## La<sub>2</sub>Zr<sub>2</sub>O<sub>7</sub>(110)/CaF<sub>2</sub>(110)
r²SCAN+rVV10 results
work of separation: 1.10 J/m²
shortest distance across: 2.25 Å
interface dipole: 0.26 eV